Simulation summary

formula; symmetry; case; theory; remark; result
borophosphosilicate glass with three B and two P to 14 Si (modelled as Si28B6P4O75); -; one CO2 molecule, at one cell's lowest site, centred 2.95 Å from the nearest atom of the undisturbed glass, closest contact C to O 2.94 Å; rev-vdW-DF2 on r2SCAN+rVV10 geometries; "not checked against measurements; the glass is a bond-switching model"; binding energy of the dissolved species in the host (free gas as zero, negative if bound) -0.38 eV
Si₄₆N₃₂C₂₆H₂₈ model of a-SiCN:H at 21 at% H; -; one H2O molecule, energetically preferred site in one glass model, centered 2.06 Å from the nearest atom of the unperturbed network, closest approach H–N at 1.80 Å; PBE0-D3(BJ) on r2SCAN+rVV10 geometries; "not checked against measurements; the glass is a bond-switching model; for the intact gas, which may also react with the glass"; binding energy of the dissolved species in the host (free gas as zero, negative if bound) -0.82 eV
dipalladium silicide; P6̄2m, no. 189; F bound to the Si vacancy, the lowest of the inequivalent Si sites, F next to 1 Si, host Si displaced off the lattice sites, including the vacancy's formation, F taken from HF with release of H2, removed Si referred to the pure element; r2SCAN+rVV10 on rescaled r2SCAN geometries; not checked against measurements; "energy of solution ΔE_sol (ZPE not included) 3.29 eV; solution energy including r2SCAN zero-point energy 3.22 eV"
RuAl; Pm-3m; interstitial O, most stable site, O next to 2 Al and 4 Ru, O taken from O2 gas; r2SCAN; not checked against measurements; "energy of solution ΔE_sol (ZPE not included) -0.99 eV; E_sol (with ZPE) -0.95 eV"
scandium trialuminide; Pm3̄m, no. 221; substitutional W impurity at the Al site, chemical potentials bounded by the elemental phases or spontaneous vacancy formation, competing compounds not considered; RPBE on r2SCAN geometries; not checked against measurements; "W impurity formation energy in the Al-rich limit, referenced to bulk W 1.22 eV; W impurity formation energy in the Sc-rich limit, referenced to bulk W 0.64 eV"
copper dialuminide; I4/mcm, no. 140; substitutional Au impurity at the Cu site, chemical potentials bounded by the elemental phases or spontaneous vacancy formation, competing compounds not considered; r2SCAN; not checked against measurements; "Au impurity formation energy in the Cu-rich limit, referenced to bulk Au 0.00 eV; Au impurity formation energy in the Al-rich limit, referenced to bulk Au -0.47 eV"
interstitial Sn in amorphous Al₂O₃; -; net charge +2, Fermi energy at midgap, cell average over ground-state sites; PBEsol on r2SCAN geometries; "not checked against measurements; a learned potential made the glass; this method may prefer other sites"; "insertion energy relative to bulk Sn 0.93 eV; formation energy with μ_Sn set to the energy of an isolated Sn atom -2.63 eV"
Cu; Fm-3m; interstitial O, most stable site, O next to 6 Cu, O taken from H2O with release of H2; r2SCAN+rVV10 on rescaled r2SCAN geometries; the same calculation in r2SCAN missed its lab check on heats of solution; "energy of solution ΔE_sol (ZPE not included) 2.53 eV; solution energy including r2SCAN zero-point energy 2.31 eV"
amorphous phase of Al₂O₃; -; one Kr atom, energetically preferred site in one glass model, centered 2.5 Å from the nearest atom of the unperturbed network, closest approach Kr–O at 2.72 Å; rev-vdW-DF2 on r2SCAN+rVV10 geometries; "not checked against measurements; a learned potential made the glass; bonds of the glass change"; binding energy of the dissolved species in the host (free gas as zero, negative if bound) 2.18 eV
amorphous phase of SiO₂; -; one CH4 molecule, energetically preferred site in one glass model, centered 3 Å from the nearest atom of the unperturbed network, closest approach H–O at 2.44 Å; rev-vdW-DF2 on r2SCAN+rVV10 geometries; "not checked against measurements; a learned potential made the glass"; binding energy of the dissolved species in the host (free gas as zero, negative if bound) -0.19 eV
amorphous Si₂₈B₂₄N₅₄C₈H₁₀ cell representing SiBCN with 8 at.% H; -; one N2 molecule, energetically preferred site in one glass model, centered 3 Å from the nearest atom of the unperturbed network, closest approach N–H at 2.62 Å; r2SCAN on r2SCAN+rVV10 geometries; "not checked against measurements; the glass is a bond-switching model; for the intact gas, which may also react with the glass"; binding energy of the dissolved species in the host (free gas as zero, negative if bound) -0.06 eV
an extra Mo atom in hydrogenated amorphous silicon nitride (SiN:H) with 20% H; -; charge +4, Fermi level at mid-gap, mean over cells' lowest sites; r2SCAN+rVV10 on r2SCAN geometries; "not checked against measurements; the glass is a bond-switching model; charge or spin leaves the guest in some cells"; "insertion energy relative to bulk Mo 8.23 eV; formation energy with μ_Mo set to the energy of an isolated Mo atom 2.24 eV"
La dissolved interstitially in amorphous silicon nitride SiN:H with 20% H; -; net charge +3, Fermi energy at midgap, cell average over ground-state sites; r2SCAN+rVV10 on r2SCAN geometries; "not checked against measurements; the glass is a bond-switching model; the guest binds to a flaw of the glass in some cells"; "insertion energy relative to bulk La -0.77 eV; formation energy with μ_La set to the energy of an isolated La atom -4.98 eV"
platinum; Fm3̄m, no. 225; O at a vacancy trap site, oxygen uptake from gaseous O₂ at a site bordered by 3 Pt, counting the cost of creating the vacancy; r2SCAN; "not checked against measurements; run without spin, though r2SCAN would give the crystal moments"; "energy of solution ΔE_sol (ZPE not included) 1.06 eV; E_sol (with ZPE) 1.09 eV"
titanium disilicide; Fddd, no. 70; interstitial Li atom; RPBE on r2SCAN geometries; not checked against measurements; E_sol(Li) vs. bulk Li 2.39 eV
WC; P-6m2; interstitial Ru; optB86b-vdW on r2SCAN geometries; not checked against measurements; E_sol(Ru) vs. bulk Ru 10.80 eV
tantalum nitride Ta₄N₅; I4/m, no. 87; substitutional Ag impurity at the N site, energetically preferred site among the inequivalent ones; r2SCAN; not checked against measurements; heat of solution of silver (references: bulk Ag, N₂) 5.16 eV
tantalum nitride Ta₅N₆; P6₃/mcm, no. 193; substitutional Cu impurity at the Ta site, energetically preferred site among the inequivalent ones; optB86b-vdW on r2SCAN geometries; not checked against measurements; dissolution energy of Cu with elemental bulk Cu and Ta as reference states 2.08 eV
interstitial Sn in amorphous Si₃N₄; -; net charge +2, Fermi energy at midgap, cell average over ground-state sites; PBEsol on r2SCAN geometries; "not checked against measurements; a learned potential made the glass; the guest binds to a flaw of the glass in some cells"; "insertion energy relative to bulk Sn 2.02 eV; formation energy with μ_Sn set to the energy of an isolated Sn atom -1.55 eV"
tungsten silicide; I4/mmm, no. 139; substitutional Pt impurity at the Si site; r2SCAN; "not checked against measurements; may not be converged with the cell's size"; dissolution energy of Pt with elemental bulk Pt and Si as reference states 1.99 eV
titanium carbosilicide; P6₃/mmc, no. 194; substitutional Al impurity at the Si site; optB86b-vdW on r2SCAN geometries; not checked against measurements; dissolution energy of Al with elemental bulk Al and Si as reference states 0.36 eV
interstitial Ru in amorphous Ta₃N₅; -; total cell charge 0, mean over cells of the lowest-energy site; HSE06 on r2SCAN geometries; "not checked against measurements; a learned potential made the glass; charge or spin leaves the guest in some cells; the glass settled further in some cells"; formation energy with μ_Ru set to the energy of an isolated Ru atom -5.02 eV
amorphous phase of Y₂O₃; -; one H2O molecule, energetically preferred site in one glass model, centered 2.41 Å from the nearest atom of the unperturbed network, closest approach H–O at 1.55 Å; PBE0-D3(BJ) on r2SCAN+rVV10 geometries; "not checked against measurements; a learned potential made the glass; for the intact gas, which may also react with the glass"; binding energy of the dissolved species in the host (free gas as zero, negative if bound) -1.04 eV
titanium(III) nitride; Fm3̄m, no. 225; substitutional Co impurity at the N site, chemical potentials bounded by the elemental phases or spontaneous vacancy formation, competing compounds not considered; RPBE on r2SCAN geometries; not checked against measurements; "Co impurity formation energy in the Ti-rich limit, referenced to bulk Co 3.02 eV; Co impurity formation energy in the N-rich limit, referenced to bulk Co 4.78 eV"
amorphous carbon-doped silicon oxide (SiCOH) with a methyl/Si molar ratio of two thirds (represented by Si₂₇C₁₈O₄₅H₅₄); -; one He atom, energetically preferred site in one glass model, centered 2.96 Å from the nearest atom of the unperturbed network, closest approach He–O at 2.98 Å; PBE0-D3(BJ) on r2SCAN+rVV10 geometries; "not checked against measurements; the glass is a bond-switching model"; binding energy of the dissolved species in the host (free gas as zero, negative if bound) -0.05 eV
an extra Mo atom in hydrogenated amorphous silicon carbonitride (SiCN:H) with 39% H; -; charge 0, mean over cells' lowest sites; HSE06 on r2SCAN geometries; "not checked against measurements; the glass is a bond-switching model"; formation energy with μ_Mo set to the energy of an isolated Mo atom -2.42 eV
elemental tantalum; P4₂/mnm, no. 136; substitutional Si atom, energetically preferred site among the inequivalent ones; RPBE on r2SCAN geometries; not checked against measurements; E_sol(Si) vs. bulk Si -1.18 eV
strontium interstitial in methylated silica glass (SiCOH) with two methyls per three silicon atoms; -; total cell charge 0, mean over cells of the lowest-energy site; r2SCAN+rVV10 on r2SCAN geometries; "not checked against measurements; the glass is a bond-switching model"; "insertion energy relative to bulk Sr -0.26 eV; formation energy with μ_Sr set to the energy of an isolated Sr atom -2.23 eV"
titanium aluminum nitride TiAlN₂; I4₁/amd, no. 141; substitutional Ag impurity at the Ti site, ordered alloy; optB86b-vdW on r2SCAN geometries; not checked against measurements; dissolution energy of Ag with elemental bulk Ag and Ti as reference states 6.54 eV
titanium trialuminide; I4/mmm, no. 139; substitutional Ag impurity at the Ti site; PBEsol on r2SCAN geometries; not checked against measurements; dissolution energy of Ag with elemental bulk Ag and Ti as reference states 1.96 eV
iridium; Fm3̄m, no. 225; substitutional Hf atom; PBEsol on r2SCAN geometries; not checked against measurements; E_sol(Hf) vs. bulk Hf -2.46 eV
added molybdenum atom in amorphous SiOₓ at x = 1.5; -; net charge +2, Fermi energy at midgap, cell average over ground-state sites; HSE06 on r2SCAN geometries; "not checked against measurements; the glass is a bond-switching model; the glass settled further in some cells"; formation energy with μ_Mo set to the energy of an isolated Mo atom 0.73 eV